DFT results

Crystal & Space group & Case & Method & Ionization energy [eV] & experiment \\
\hline
Rb2SrSn2Se4 & C2/m & (010) surface, 8.4 Å film & DFT-PBEsol & 4.09 & - \\
MgZn2SSe2 & P3m1 & (11-20) facet, t_film = 8.0 Å & AM05 & 5.75 & - \\
Ge9C & - & thin film exposing the (010) face, roughly 8 Å in thickness, outermost Ge sites occupied by Si & MS-PBEl & 4.68 & - \\
cassiterite (SnO2) & - & (1 0 1) facet, t_film = 10.7 Å & DFT (LDA) & 7.33 & SnO2 (P42/mnm): ionisation energy 7.9 eV (valence band maximum relative to vacuum) \\
Fr2NaInF6 (francium sodium indium fluoride) & Fm-3m & (1 1 0) facet, t_film = 9.5 Å & DFT-r2SCAN & 7.95 & - \\
Al2Te3 & Cc & (010) surface, 19.0 Å film & MGGAC & 5.68 & - \\
BaSnCuSe3 (barium tin copper selenide) & P21/m & (0 1 0) facet, t_film = 8.3 Å & DFT-PBEsol & 4.08 & - \\
HfTiS2Se2 & Pm & sheet, 2 layers & HSE06+D3 & 5.97 & - \\
MgZn2S2Se & Imm2 & (1 0 0) facet, t_film = 11.7 Å & HSEsol & 6.62 & - \\
GeO2 & C2/m & (0 0 1) facet, t_film = 19.6 Å & HISS & 10.44 & - \\
SrCo4Ge6 & I-42m & (001) surface, 8.5 Å film & DFT-HSE06 & 4.40 & - \\
Ag2SnSTe2 & Cmc21 & (1 0 0) facet, t_film = 6.6 Å & r2SCAN+D3(BJ) & 5.47 & - \\